Simulation summary

When a Ga atom (neighbours O at 1.84, 1.86, 1.88 and 1.97 Å; nearest metal Ga at 2.74 Å; 4.12 Å from the defect) at an O vacancy (charge +1; the missing O was bonded to 1 In and 2 Ga; nearest metals Ga at 1.8 Å, In at 2.0 Å, Ga at 2.5 Å, Ga at 3.4 Å and Ga at 3.5 Å) in In-Ga-O in the amorphous phase (In:Ga at. ratio 1:5) is calculated with DFT-r2SCAN (remark: a learned potential made the glass), the l = 0 component of the spin population in the atom's PAW augmentation sphere is 0.009 electrons, the p-electron spin moment of the atom within its PAW sphere is 0.006 electrons and the d-orbital spin population in the atom's PAW sphere is 0.000 electrons.
When an oxygen–zinc divacancy in indium gallium zinc oxide InGaZnO4 (space group P2/m) (ordered cation arrangement, most stable geometry at each charge q) is calculated with DFT-HSE06 (remark: not checked against measurements), the ΔE_f (q = 0) at a hydrostatic volume change ΔV/V_0 = -1.5% is -10 meV, the ΔE_f (q = 0) at a hydrostatic volume change ΔV/V_0 = +1.5% is -13 meV, the ΔE_form (-2% biaxial strain, (001) plane, q = 0) is 200 meV, the ΔE_form (+2% biaxial strain, (001) plane, q = 0) is -258 meV, the change in defect formation energy at -1% strain under uniaxial stress along [100], charge state 0 is 74 meV and the change in defect formation energy at +1% strain under uniaxial stress along [100], charge state 0 is -80 meV.
When Sc(CH3NCH2)(N(CH3)2) adsorbed on Al/Sc-terminated Al3Sc(111) is calculated with rev-vdW-DF2 (remark: this method missed its lab check), the ΔE_f [Sc(s), CH4(g), NH3(g), H2(g) reference] is 1.50 eV.
When the Al(CH3)ClF* fragmentation step giving AlClF* + CH3* on a RhAl(110) slab with an Al/Rh mixed termination is calculated with harmonic transition-state theory on r²SCAN+rVV10//rev-vdW-DF2 (remark: the same calculation in rev-vdW-DF2 missed its lab check on barriers), the log₁₀ of the forward rate constant k_f (s⁻¹) at 200 °C is 9.4, the log₁₀ of the forward rate constant k_f (s⁻¹) at 300 °C is 9.9, the log₁₀ of the forward rate constant k_f (s⁻¹) at 400 °C is 10.2, the 300 °C reverse rate constant per site at unit coverages, log10(k/s⁻¹) is 10.0 and the log₁₀ of the surface reaction probability per collision from the gas phase at 300 °C is 0.0.
When CH3C(CH)CHC(CH2)CH2* + O* → CH3C(C)CHC(CH2)CH2* + OH* on Ru(10-15) is calculated with harmonic transition-state theory on RPBE//rev-vdW-DF2, the log10(k_f/s⁻¹) at 200 °C, per site at unit coverages is 0.2, the log10(k_f/s⁻¹) at 300 °C, per site at unit coverages is 2.4, the log10(k_f/s⁻¹) at 400 °C, per site at unit coverages is 4.0 and the 300 °C reverse rate constant per site at unit coverages, log10(k/s⁻¹) is 0.7.
When one iron atom on an unsupported hexagonal BN monolayer with a 21.8° tilt boundary of five- and seven-membered rings, with N-N bonds (at the site where it settles coming from above) is calculated with r²SCAN+rVV10, the electrons lost by Fe according to Bader charge analysis is 0.10 e, the Hirshfeld atomic spin moment, Fe is 3.88 μB, the N↑ − N↓ is 4 μB and the shortest iron–nitrogen distance is 2.30 Å.
We ran r²SCAN+rVV10 on the etch step (*N)2(*NH)SiCl + HF(g) → (*N)2(*NH)SiF + HCl(g) (HF replacing Cl) on β-Si3N4(0001) with 6.0 × 10¹⁴ Cl/cm² and 6.0 × 10¹⁴ NH/cm² (A_cell = 1.50 nm²) and found that its Si-F distance at the transition state (a bond that the reaction forms) is 2.12 Å, its Cl-H distance at the transition state (a bond that the reaction forms) is 1.68 Å, its fluorine–hydrogen separation in the transition state for the bond that breaks is 1.02 Å, its silicon–chlorine separation in the transition state for the bond that breaks is 2.89 Å and its lower bound on the magnitude of the TS imaginary frequency is 211 cm⁻¹.
When Ta(NH)Cl5* → Ta(NH)Cl4* + Cl* on the N-terminated ε-TaN(10-11) surface is calculated with harmonic transition-state theory on optB88-vdW//rev-vdW-DF2 (remark: the same calculation in rev-vdW-DF2 missed its lab check on barriers; a bond is so stretched that an adsorbate may be little more than its pieces), the 300 °C reverse rate constant per site at unit coverages, log10(k/s⁻¹) is -10.4.
We ran ωB97M-V//ωB97X-D3(BJ) on the gas-phase silylation Cu(iPr-amd) + SiH4 → Cu(SiH3) + HiPr-amd (HiPr-amd: N,N'-diisopropylacetamidine, iPr-amd: N,N'-diisopropylacetamidinate) (remark: not checked against measurements) and found that its Δ‡H at 298 K (singlet PES, referenced to separated reactants) is -1.4 kJ mol⁻¹.
When the reaction BH3(g) → BH2* + H* (dissociative adsorption) at the two atoms of one dimer (bare Ge and bare Ge) on otherwise hydrogen-covered germanium (001)-(2×1) surface (in-plane supercell area 2.56 nm²) is calculated with r²SCAN+rVV10 (remark: not checked against measurements), the adsorption energy of the reactant before it reacts (negative values mean binding) is -1.57 eV.
When the HF-assisted hydrolysis of the Si–Si bond in the silicon cluster model SiH(SiH3)2-SiH3 in aqueous solution (3 extra explicit H2O, [etchant] = 1 M, direct route, no adduct) is calculated with ωB97M-V/SMD//B3LYP-D4 (remark: this method missed its lab check), the gas-phase electronic contribution to the activation free energy at 25 °C is 165.3 kJ mol⁻¹, the implicit-solvent correction to the activation free energy at 25 °C is -56.2 kJ mol⁻¹, the ZPE correction to the activation free energy at 25 °C is -8.6 kJ mol⁻¹, the thermal enthalpy term ΔH‡_therm of the Gibbs energy of activation at 25 °C is -1.0 kJ mol⁻¹ and the ΔG‡ − ΔH‡ at 25 °C (entropic term, −TΔS‡) is 54.1 kJ mol⁻¹.
When the reaction Mo(EtCp)* → Mo* + (EtCp)* on Mo(110) is calculated with optB88-vdW//rev-vdW-DF2 (remark: this method puts whole depositions too far uphill), the reaction energy with each species adsorbed separately is -0.08 eV.
We ran DFT-r2SCAN on H_i in a-In-Zn-O (In:Zn = 1:5) (q = -1, O–H group with O–Zn = 2.01, 2.10, 2.11 Å and H···O = 2.19 Å to the next O) (remark: a learned potential made the glass; this method's wavenumbers just missed their lab check) and found that its harmonic O–H stretch wavenumber is 3595 cm⁻¹, its O-H bond length is 0.974 Å and its net charge on H by Bader partitioning is 0.58 e.
When the C11b MoSi2(110)/C11b MoSi2(110) interface containing 2.8 × 10¹⁴ F atoms/cm² (stacking from bottom to top, close-packed rows parallel) is calculated with LDA + Landauer transport (remark: the same calculation in r2SCAN missed its lab check on sharp joins of pure metals; an idealized interface; sensitive to the cell, as the crystal has few channels; its magnetic state is unsure), the specific resistance is 17.5 fΩ m², the mean reflection coefficient for electrons is 68.0 % and the Landauer G/A is 0.03886 ×10¹⁵ S/m².
When Na interstitial at the C-core 30° basal Shockley partial dislocation in SiC (space group P6_3mc) (4H polytype, Burgers vector 1/3⟨1-100⟩, line along ⟨11-20⟩, glide plane (0001), core structure: glide set, with its core atoms paired along the line, one defect per 12.3 Å of line) is calculated with DFT-r2SCAN (remark: this method missed its lab check in Si), the defect–dislocation interaction energy, attraction counted as positive, Fermi energy 0.44 eV above the valence band edge is 3.17 eV and the defect–dislocation interaction energy, attraction counted as positive, Fermi energy 1.85 eV above the valence band edge is 3.37 eV.
We ran r²SCAN-D4//ωB97X-D3(BJ) on the gas-phase dissociative electron attachment e⁻ + BF3(NHMe2) → BF2(NHMe2)⁻ (as loosely held pieces) + F (remark: not checked against measurements) and found that its reaction threshold energy from thermochemistry at 0 K is 7.00 eV.
When an O atom (bonded to 4 In; 2.84 Å from the defect) at interstitial H (charge +1; as a hydroxyl; nearest metals In at 2.6 Å, In at 2.6 Å, In at 2.8 Å, In at 2.9 Å and In at 3.1 Å) in amorphous mixed oxide of indium, gallium and zinc in the atomic proportions 3:1:1 is calculated with DFT-r2SCAN (remark: such values missed their lab check; a learned potential made the glass), the ¹⁷O quadrupole coupling C_Q (eQV_zz/h) is 1.83 MHz and the EFG asymmetry parameter η is 0.40.
When a Ge vacancy close to the interface of a Si0.5Ge0.5 epilayer pseudomorphically strained to Si(001) (Si0.5Ge0.5 side of interface 1, d = 7.8 Å, NN = 2 Ge + 2 Si) is calculated with TASK (remark: one site in one model; a nearby site is lower; a lower state of another sort isn't counted; the same calculation in HSE06 missed its lab check), the Fermi level position above the Si0.5Ge0.5 VBM where the stable charge state changes between 0 and -1 is 0.21 eV and the Fermi level position above the Si0.5Ge0.5 VBM where the stable charge state changes between -1 and -2 is 0.27 eV.
We ran rev-vdW-DF2//r²SCAN+rVV10 on the reaction O-H* + Mo(PhEt)2 → O-Mo(PhEt)(PhEt·H)* (Mo(PhEt)2 = bis(ethylbenzene)molybdenum) at a full inhibitor layer of acetic acid (bound by AcOH + OH* → C2H3O2* + H2O; 3.4 per nm²) on amorphous SiO2 with 4.1 OH per nm² (1.45 nm² cell) (remark: not checked against measurements; a spectator ligand has slipped on or left its metal; one patch of a glass that a learned potential made; the slab has a lower form) and found that its E_TS relative to the separated reactants is 1.36 eV, its activation energy E_a referenced to the adsorbed state is 1.92 eV, its transition-state energy difference between the inhibited and uninhibited surfaces (inhibited − uninhibited, each at its best site) is 1.40 eV and its energy change of reaction from isolated reactants to adsorbed products is 1.45 eV.
When vacancies created by randomly removing W atoms in tungsten silicide WSi2 (space group I4/mmm) (10% of W sites, equivalent to 3.2 per 100 total lattice sites) is calculated with DFT-PBEsol, the g(E_F), electronic density of states per atom at the Fermi level is 0.10 states/(eV atom).
We ran rev-vdW-DF2 on O on B's site in free-standing monolayer h-BN (remark: the same atoms are lower as another defect; depends on the cell's size; a lower bound, as the guest's own compounds aren't counted; not checked against measurements) and found that its formation energy of the neutral defect under B-rich conditions, with μ_O referenced to O2 gas is 7.44 eV and its formation energy of the neutral defect under N-rich conditions, with μ_O referenced to O2 gas is 4.89 eV.
When diffusion of Au-site Ti via Au vacancies in fcc Au (path: the lowest for long-range travel) is calculated with DFT-PBEsol (remark: this method missed its lab check), the minimum eigenvalue of ΔP_ij = P_ij(saddle) − ⟨P_ij(ground state)⟩, averaged over orientations, P being the elastic dipole tensor (positive for expansion) is 0.9 eV, the middle eigenvalue of ΔP = P_saddle − ⟨P_ground state⟩, with ⟨ ⟩ the average over orientations (positive for lattice expansion) is 2.1 eV and the largest principal value of the saddle-point elastic dipole tensor relative to the orientationally averaged ground-state dipole tensor (positive for lattice expansion) is 7.4 eV.
When dissociation of adsorbed NH3 into NH2* and H* on Al-terminated RuAl(100) is calculated with RPBE//rev-vdW-DF2, the forward barrier E_a,fwd, referenced to the adsorbed reactant is 1.11 eV and the E_a,app (from the gas-phase reactant) is 0.54 eV.
We ran r²SCAN-D4/SMD//B3LYP-D4 on the silicon nitride wet-etch step in which aqueous HF with HCl breaks the Si-N bond of the model cluster Si(NH2)3-NH2 (1 M pre-complexed etchant, +3 explicit H2O, associative route) (remark: this method missed its lab check; ωB97M-V's Si-N barriers are far below those from measured etch rates) and found that its ΔG‡ at 25 °C (maximum rise in G from the reactants or any prior minimum) is 43.9 kJ mol⁻¹ and its decadic logarithm of the Eyring–Polanyi rate per bond in s⁻¹ at 25 °C with the pre-formed etchant complex at 1 mol dm⁻³ is 5.1.
When the aqueous-phase attack of the NH2O⁻ ion that cleaves the Si–N bond of Si(NH2)3-NHSiH3 (a cluster representing silicon nitride) (microsolvated by 3 extra waters, 1 mol/L etchant, associative route) is calculated with ωB97M-V/SMD//B3LYP-D4 (remark: this method missed its lab check; ωB97M-V's Si-N barriers are far below those from measured etch rates), the gas-phase electronic contribution to the activation free energy at 25 °C is -18.0 kJ mol⁻¹, the implicit-solvent correction to the activation free energy at 25 °C is 11.0 kJ mol⁻¹, the ZPE correction to the activation free energy at 25 °C is 8.5 kJ mol⁻¹, the thermal enthalpy term ΔH‡_therm of the Gibbs energy of activation at 25 °C is -4.5 kJ mol⁻¹ and the ΔG‡ − ΔH‡ at 25 °C (entropic term, −TΔS‡) is 63.0 kJ mol⁻¹.
We ran DFT-PBEsol on a 3-atom Rh cluster on bare MgO(100) (lowest form found, unreacted with the surface) (remark: the same calculation in r2SCAN+rVV10 missed its lab check) and found that its energy gain per atom on clustering of isolated adatoms (positive if clustering is favourable) is 1.55 eV, its energy required to detach a single atom from the cluster onto the bare surface as an isolated adatom is 2.63 eV, its formation energy per atom relative to the bulk metal is 3.15 eV and its E_b/n relative to isolated gas-phase atoms (positive = bound) is 3.52 eV.
We ran rev-vdW-DF2 on Br adsorbed on free-standing single-layer 2H-MoS2 (remark: not checked against measurements) and found that its uncharged defect formation energy with solid bromine as the reservoir is 0.73 eV.
When an O atom (bonded to 3 Ga and 1 Zn; to 2 Ga and 1 Zn without the defect; 2.88 Å from the defect) at an O vacancy holding one H (charge +1; as H on metal; the missing O was bonded to 2 Ga and 1 Zn; nearest metals Ga at 1.8 Å, Zn at 2.0 Å, Ga at 2.5 Å, Zn at 3.1 Å and Ga at 3.3 Å) in Ga-Zn-O in the amorphous phase (Ga:Zn at. ratio 2:1) is calculated with HSE06 on r²SCAN geometries (remark: such values missed their lab check; a learned potential made the glass), the ¹⁷O quadrupole coupling C_Q (eQV_zz/h) is -2.46 MHz.
When [Fe(CH3N5)2(OH)2(H2O)2]⁺(aq) (distorted octahedral, sextet, ligand bound by 2 ring N, protonated at ring N ×2; ligand, in any protonation state: 5-aminotetrazolate) is calculated with ωB97M-V/SMD//B3LYP-D4 with no outer waters, the intrinsic atomic orbital (IAO) charge of the Fe atom is 1.85 e, the mean intrinsic atomic orbital charge per 5-aminotetrazolate ligand is 0.12 e, the mean partial charge per coordinated hydroxide in the intrinsic atomic orbital basis is -0.61 e, the average IAO charge per water ligand is 0.07 e, the net atomic charge of the most positive H from IAO population analysis is 0.435 e and the spin population at the Fe center is 4.27.
When a substitutional Os impurity at the Zr site in m-ZrO2 (spin state with total moment 2 μB for defect charge 0 and 1 μB for defect charge -1) is calculated with DD-r²SCAN, the mass-weighted displacement ΔQ between charge states 0 and -1 is 1.51 amu^½ Å and the peak atomic displacement for the 0/-1 charge-state pair is 0.15 Å.
We ran ωB97M-V/SMD//B3LYP-D4 with 12 explicit outer waters on the dissociation of aqueous [NbO(H3SiO4)(OH)2(H2O)2] into H⁺ and [NbO(H3SiO4)(OH)3(H2O)]⁻ (ligand, in any protonation state: silicate) (remark: this method missed its lab check; the method's mean absolute error on like measurements is 1.6 log units) and found that its pKa (25 °C) is 6.7 and its standard-state reaction Gibbs free energy (25 °C) is 38.4 kJ mol⁻¹.
When an isolated neutral Ge–Os atom pair (lowest state found, referenced to the free atoms) is calculated with scalar-relativistic CCSD(T) (remark: not checked against measurements; lacks spin-orbit coupling, which matters here; less sure, as one determinant describes the pair poorly), the pair interaction energy at an interatomic distance of 1.3 Å is 44.79 eV.